Computed values

compound & symmetry & system & functional & remark & total-energy difference E − E(ordered R3c) [meV atom⁻¹] \\
\hline
scandium orthoaluminate & R32 & R3 site ordering, fraction of unlike pairs = 43% & GGA-PBEsol & - & 40.64 \\
GaAlO$_{3}$ & R3 & - & PET-OMAD-S (machine-learned potential) & - & 5.043 \\
AgNbS$_{3}$ & R-3 & R3 site ordering, fraction of unlike pairs = 38% & r²SCAN & - & -35.97 \\
ScGaO$_{3}$ & R-3 & R-3 site ordering, fraction of unlike pairs = 38% & r²SCAN & doubtful: it includes the strain energy of another functional's geometry & 0.320 \\
lithium metaniobate & R3 & R3 site ordering, fraction of unlike pairs = 71% & SevenNet-0 (machine-learned potential) & - & 83.45 \\
lithium bismuthate & R3 & - & GGA-PBEsol & - & 139.6 \\